DFT results

Within RPBE on r2SCAN geometries, substitutional Sn on the Ni site in amorphous Ni55W45 (avg. over sites) (remark: not checked against measurements; a learned potential made the glass) is found to have an energy of substitution with Sn and Ni chemical potentials taken from the bulk elements of 0.95 eV. rhodium (111) surface, bare before adsorption, with 5.4 × 10¹⁴ Cl atoms/cm² adsorbed (cell area 0.75 nm²) was studied in r2SCAN+rVV10 (remark: from a provisional projection; r2SCAN+rVV10's magnetism here may be an artefact), where its mean Cl–Rh pair ICOHP at the fcc adsorption site (added Cl coordinated by 3 Rh) equals -1.77 eV and its average ICOBI(Cl–Rh) (added Cl at fcc site, bound to 3 Rh) equals 0.25.